Computed values

1. Be₂IrTi (Fm3̄m): LDA magnetic moment per atom 0.00 μB/atom
2. Be₂MgO₃ (Pnma): HSE06 magnetic moment per atom 0.00 μB/atom
3. Li3SrTa4O12 (Im-3): r2SCAN+rVV10 magnetic moment per atom 0.00 μB/atom
4. Cu2SCl (P-4m2): r2SCAN magnetic moment per atom 0.00 μB/atom